Simulation summary

Crystal & Functional & Elastic shear modulus [GPa] & E-modulus [GPa] \\
\hline
MgZn2-type Cu2Cd & r2SCAN & 34 & 92 \\